1. amorphous Si₀.₆₂Na₀.₂Li₀.₁₈O₁.₄₃: r2SCAN+rVV10 (remark: a learned potential made the glass; this method failed its lab check; its conductivities tend to be low) vibrational thermal conductivity at 600 K in the Allen–Feldman model 1.02 W m⁻¹ K⁻¹
2. amorphous Si₀.₆₁Al₀.₂₇B₀.₁₂O₁.₈: r2SCAN+rVV10 (remark: a learned potential made the glass; this method failed its lab check; its conductivities tend to be low) vibrational thermal conductivity at 600 K in the Allen–Feldman model 1.07 W m⁻¹ K⁻¹
3. amorphous Se₀.₄₁Te₀.₂₈Sb₀.₁₉Ge₀.₁₂: r2SCAN+rVV10 (remark: a learned potential made the glass; this method failed its lab check; its conductivities tend to be low) vibrational thermal conductivity at 600 K in the Allen–Feldman model 0.133 W m⁻¹ K⁻¹
4. amorphous SnSiOx (Sn:Si = 79:21): r2SCAN+rVV10 (remark: a learned potential made the glass; this method failed its lab check; its conductivities tend to be low) vibrational thermal conductivity at 100 K in the Allen–Feldman model 0.376 W m⁻¹ K⁻¹, vibrational thermal conductivity at 150 K in the Allen–Feldman model 0.497 W m⁻¹ K⁻¹, vibrational thermal conductivity at 200 K in the Allen–Feldman model 0.578 W m⁻¹ K⁻¹, vibrational thermal conductivity at 250 K in the Allen–Feldman model 0.635 W m⁻¹ K⁻¹, vibrational thermal conductivity at 400 K in the Allen–Feldman model 0.726 W m⁻¹ K⁻¹, vibrational thermal conductivity at 500 K in the Allen–Feldman model 0.754 W m⁻¹ K⁻¹
5. amorphous Se₀.₅₇Ge₀.₃₁S₀.₁₂: r2SCAN+rVV10 (remark: a learned potential made the glass; this method failed its lab check; its conductivities tend to be low) vibrational thermal conductivity at 600 K in the Allen–Feldman model 0.156 W m⁻¹ K⁻¹
6. amorphous B₄H (density 1.748 g/cm³): r2SCAN+rVV10 (remark: a learned potential made the glass; the alloy has partly unmixed; this method failed its lab check; its conductivities tend to be low) vibrational thermal conductivity at 600 K in the Allen–Feldman model 1.11 W m⁻¹ K⁻¹
7. amorphous Al₀.₃₉Hf₀.₃₇Mg₀.₂₄O₁.₅₇: r2SCAN+rVV10 (remark: a learned potential made the glass; this method failed its lab check; its conductivities tend to be low) vibrational thermal conductivity at 600 K in the Allen–Feldman model 1.18 W m⁻¹ K⁻¹
8. amorphous Ti₀.₅₂Si₀.₃La₀.₁₈O₁.₉₁: r2SCAN+rVV10 (remark: a learned potential made the glass; this method failed its lab check; its conductivities tend to be low) vibrational thermal conductivity at 100 K in the Allen–Feldman model 0.422 W m⁻¹ K⁻¹, vibrational thermal conductivity at 150 K in the Allen–Feldman model 0.596 W m⁻¹ K⁻¹, vibrational thermal conductivity at 200 K in the Allen–Feldman model 0.722 W m⁻¹ K⁻¹, vibrational thermal conductivity at 250 K in the Allen–Feldman model 0.813 W m⁻¹ K⁻¹, vibrational thermal conductivity at 400 K in the Allen–Feldman model 0.969 W m⁻¹ K⁻¹, vibrational thermal conductivity at 500 K in the Allen–Feldman model 1.02 W m⁻¹ K⁻¹
9. amorphous Se₀.₅₃Ge₀.₂₂As₀.₁₄Te₀.₁₁: r2SCAN+rVV10 (remark: a learned potential made the glass; this method failed its lab check; its conductivities tend to be low) vibrational thermal conductivity at 100 K in the Allen–Feldman model 0.125 W m⁻¹ K⁻¹, vibrational thermal conductivity at 150 K in the Allen–Feldman model 0.133 W m⁻¹ K⁻¹, vibrational thermal conductivity at 200 K in the Allen–Feldman model 0.136 W m⁻¹ K⁻¹, vibrational thermal conductivity at 250 K in the Allen–Feldman model 0.138 W m⁻¹ K⁻¹, vibrational thermal conductivity at 400 K in the Allen–Feldman model 0.140 W m⁻¹ K⁻¹, vibrational thermal conductivity at 500 K in the Allen–Feldman model 0.141 W m⁻¹ K⁻¹
10. amorphous Sb53Te26Se21: r2SCAN+rVV10 (remark: a learned potential made the glass; this method failed its lab check; its conductivities tend to be low) vibrational thermal conductivity at 100 K in the Allen–Feldman model 0.156 W m⁻¹ K⁻¹, vibrational thermal conductivity at 150 K in the Allen–Feldman model 0.162 W m⁻¹ K⁻¹, vibrational thermal conductivity at 200 K in the Allen–Feldman model 0.165 W m⁻¹ K⁻¹, vibrational thermal conductivity at 250 K in the Allen–Feldman model 0.166 W m⁻¹ K⁻¹, vibrational thermal conductivity at 400 K in the Allen–Feldman model 0.167 W m⁻¹ K⁻¹, vibrational thermal conductivity at 500 K in the Allen–Feldman model 0.168 W m⁻¹ K⁻¹
11. amorphous Al52Zr20Si19Mg9 oxide: r2SCAN+rVV10 (remark: a learned potential made the glass; this method failed its lab check; its conductivities tend to be low) vibrational thermal conductivity at 100 K in the Allen–Feldman model 0.463 W m⁻¹ K⁻¹, vibrational thermal conductivity at 150 K in the Allen–Feldman model 0.697 W m⁻¹ K⁻¹, vibrational thermal conductivity at 200 K in the Allen–Feldman model 0.872 W m⁻¹ K⁻¹, vibrational thermal conductivity at 250 K in the Allen–Feldman model 1.00 W m⁻¹ K⁻¹, vibrational thermal conductivity at 400 K in the Allen–Feldman model 1.21 W m⁻¹ K⁻¹, vibrational thermal conductivity at 500 K in the Allen–Feldman model 1.28 W m⁻¹ K⁻¹
12. amorphous In₀.₇₆Si₀.₁₃Sn₀.₀₆W₀.₀₅Ox: r2SCAN+rVV10 (remark: a learned potential made the glass; this method failed its lab check; its conductivities tend to be low) vibrational thermal conductivity at 100 K in the Allen–Feldman model 0.406 W m⁻¹ K⁻¹, vibrational thermal conductivity at 150 K in the Allen–Feldman model 0.523 W m⁻¹ K⁻¹, vibrational thermal conductivity at 200 K in the Allen–Feldman model 0.602 W m⁻¹ K⁻¹, vibrational thermal conductivity at 250 K in the Allen–Feldman model 0.656 W m⁻¹ K⁻¹, vibrational thermal conductivity at 400 K in the Allen–Feldman model 0.740 W m⁻¹ K⁻¹, vibrational thermal conductivity at 500 K in the Allen–Feldman model 0.765 W m⁻¹ K⁻¹
13. amorphous Si29S71: r2SCAN+rVV10 (remark: a learned potential made the glass; this method failed its lab check; its conductivities tend to be low) vibrational thermal conductivity at 100 K in the Allen–Feldman model 0.163 W m⁻¹ K⁻¹, vibrational thermal conductivity at 150 K in the Allen–Feldman model 0.192 W m⁻¹ K⁻¹, vibrational thermal conductivity at 200 K in the Allen–Feldman model 0.211 W m⁻¹ K⁻¹, vibrational thermal conductivity at 250 K in the Allen–Feldman model 0.224 W m⁻¹ K⁻¹, vibrational thermal conductivity at 400 K in the Allen–Feldman model 0.243 W m⁻¹ K⁻¹, vibrational thermal conductivity at 500 K in the Allen–Feldman model 0.248 W m⁻¹ K⁻¹
14. amorphous Se₀.₅₇₅Ge₀.₃₂₅As₀.₁: r2SCAN+rVV10 (remark: a learned potential made the glass; this method failed its lab check; its conductivities tend to be low) vibrational thermal conductivity at 100 K in the Allen–Feldman model 0.146 W m⁻¹ K⁻¹, vibrational thermal conductivity at 150 K in the Allen–Feldman model 0.156 W m⁻¹ K⁻¹, vibrational thermal conductivity at 200 K in the Allen–Feldman model 0.161 W m⁻¹ K⁻¹, vibrational thermal conductivity at 250 K in the Allen–Feldman model 0.163 W m⁻¹ K⁻¹, vibrational thermal conductivity at 400 K in the Allen–Feldman model 0.166 W m⁻¹ K⁻¹, vibrational thermal conductivity at 500 K in the Allen–Feldman model 0.167 W m⁻¹ K⁻¹
15. amorphous silicon oxynitride (SiO₁.₅₅₆N₀.₂₉₆): r2SCAN+rVV10 (remark: a learned potential made the glass; the cells have voids; this method failed its lab check; its conductivities tend to be low) vibrational thermal conductivity at 600 K in the Allen–Feldman model 1.22 W m⁻¹ K⁻¹
16. amorphous Zr₀.₄₃Ta₀.₃₇Hf₀.₁₃Si₀.₀₇O₂.₁₉: r2SCAN+rVV10 (remark: a learned potential made the glass; this method failed its lab check; its conductivities tend to be low) vibrational thermal conductivity at 100 K in the Allen–Feldman model 0.397 W m⁻¹ K⁻¹, vibrational thermal conductivity at 150 K in the Allen–Feldman model 0.550 W m⁻¹ K⁻¹, vibrational thermal conductivity at 200 K in the Allen–Feldman model 0.663 W m⁻¹ K⁻¹, vibrational thermal conductivity at 250 K in the Allen–Feldman model 0.745 W m⁻¹ K⁻¹, vibrational thermal conductivity at 400 K in the Allen–Feldman model 0.882 W m⁻¹ K⁻¹, vibrational thermal conductivity at 500 K in the Allen–Feldman model 0.926 W m⁻¹ K⁻¹
17. amorphous Te₀.₅₉Sb₀.₂₁Ge₀.₁Se₀.₁: r2SCAN+rVV10 (remark: a learned potential made the glass; this method failed its lab check; its conductivities tend to be low) vibrational thermal conductivity at 600 K in the Allen–Feldman model 0.151 W m⁻¹ K⁻¹
18. amorphous Te₀.₃₄Sb₀.₃Se₀.₁₉Ge₀.₁₇: r2SCAN+rVV10 (remark: a learned potential made the glass; this method failed its lab check; its conductivities tend to be low) vibrational thermal conductivity at 100 K in the Allen–Feldman model 0.153 W m⁻¹ K⁻¹, vibrational thermal conductivity at 150 K in the Allen–Feldman model 0.160 W m⁻¹ K⁻¹, vibrational thermal conductivity at 200 K in the Allen–Feldman model 0.163 W m⁻¹ K⁻¹, vibrational thermal conductivity at 250 K in the Allen–Feldman model 0.164 W m⁻¹ K⁻¹, vibrational thermal conductivity at 400 K in the Allen–Feldman model 0.165 W m⁻¹ K⁻¹, vibrational thermal conductivity at 500 K in the Allen–Feldman model 0.166 W m⁻¹ K⁻¹
19. amorphous Al₀.₆₃Y₀.₃₇Ox: r2SCAN+rVV10 (remark: a learned potential made the glass; this method failed its lab check; its conductivities tend to be low) vibrational thermal conductivity at 100 K in the Allen–Feldman model 0.469 W m⁻¹ K⁻¹, vibrational thermal conductivity at 150 K in the Allen–Feldman model 0.682 W m⁻¹ K⁻¹, vibrational thermal conductivity at 200 K in the Allen–Feldman model 0.839 W m⁻¹ K⁻¹, vibrational thermal conductivity at 250 K in the Allen–Feldman model 0.953 W m⁻¹ K⁻¹, vibrational thermal conductivity at 400 K in the Allen–Feldman model 1.14 W m⁻¹ K⁻¹, vibrational thermal conductivity at 500 K in the Allen–Feldman model 1.20 W m⁻¹ K⁻¹
20. amorphous Ta₀.₇La₀.₃O₂.₂: r2SCAN+rVV10 (remark: a learned potential made the glass; this method failed its lab check; its conductivities tend to be low) vibrational thermal conductivity at 100 K in the Allen–Feldman model 0.371 W m⁻¹ K⁻¹, vibrational thermal conductivity at 150 K in the Allen–Feldman model 0.492 W m⁻¹ K⁻¹, vibrational thermal conductivity at 200 K in the Allen–Feldman model 0.580 W m⁻¹ K⁻¹, vibrational thermal conductivity at 250 K in the Allen–Feldman model 0.644 W m⁻¹ K⁻¹, vibrational thermal conductivity at 400 K in the Allen–Feldman model 0.750 W m⁻¹ K⁻¹, vibrational thermal conductivity at 500 K in the Allen–Feldman model 0.784 W m⁻¹ K⁻¹
21. amorphous hafnium aluminum lanthanum oxynitride (Hf₀.₇₆Al₀.₁₈La₀.₀₆O₁.₂₇₆N₀.₄₀₃): r2SCAN+rVV10 (remark: a learned potential made the glass; this method failed its lab check; its conductivities tend to be low) vibrational thermal conductivity at 100 K in the Allen–Feldman model 0.381 W m⁻¹ K⁻¹, vibrational thermal conductivity at 150 K in the Allen–Feldman model 0.524 W m⁻¹ K⁻¹, vibrational thermal conductivity at 200 K in the Allen–Feldman model 0.636 W m⁻¹ K⁻¹, vibrational thermal conductivity at 250 K in the Allen–Feldman model 0.720 W m⁻¹ K⁻¹, vibrational thermal conductivity at 400 K in the Allen–Feldman model 0.860 W m⁻¹ K⁻¹, vibrational thermal conductivity at 500 K in the Allen–Feldman model 0.904 W m⁻¹ K⁻¹
22. amorphous Ge₀.₃₄Se₀.₃Te₀.₂₃Sb₀.₁₃: r2SCAN+rVV10 (remark: a learned potential made the glass; this method failed its lab check; its conductivities tend to be low) vibrational thermal conductivity at 600 K in the Allen–Feldman model 0.158 W m⁻¹ K⁻¹
23. amorphous HfTiOx (Hf:Ti = 80:20): r2SCAN+rVV10 (remark: a learned potential made the glass; this method failed its lab check; its conductivities tend to be low) vibrational thermal conductivity at 100 K in the Allen–Feldman model 0.404 W m⁻¹ K⁻¹, vibrational thermal conductivity at 150 K in the Allen–Feldman model 0.567 W m⁻¹ K⁻¹, vibrational thermal conductivity at 200 K in the Allen–Feldman model 0.693 W m⁻¹ K⁻¹, vibrational thermal conductivity at 250 K in the Allen–Feldman model 0.787 W m⁻¹ K⁻¹, vibrational thermal conductivity at 400 K in the Allen–Feldman model 0.942 W m⁻¹ K⁻¹, vibrational thermal conductivity at 500 K in the Allen–Feldman model 0.990 W m⁻¹ K⁻¹
24. amorphous Hf54Sc46 oxynitride with 50% N: r2SCAN+rVV10 (remark: a learned potential made the glass; this method failed its lab check; its conductivities tend to be low) vibrational thermal conductivity at 100 K in the Allen–Feldman model 0.396 W m⁻¹ K⁻¹, vibrational thermal conductivity at 150 K in the Allen–Feldman model 0.557 W m⁻¹ K⁻¹, vibrational thermal conductivity at 200 K in the Allen–Feldman model 0.680 W m⁻¹ K⁻¹, vibrational thermal conductivity at 250 K in the Allen–Feldman model 0.769 W m⁻¹ K⁻¹, vibrational thermal conductivity at 400 K in the Allen–Feldman model 0.911 W m⁻¹ K⁻¹, vibrational thermal conductivity at 500 K in the Allen–Feldman model 0.955 W m⁻¹ K⁻¹